AuSeBr (space group Pnma)
functional: HSE06
theoretical least direct gap: 1.59 eV
theoretical band gap with spin-orbit coupling: 1.13 eV
theoretical least direct gap with spin-orbit coupling: 1.61 eV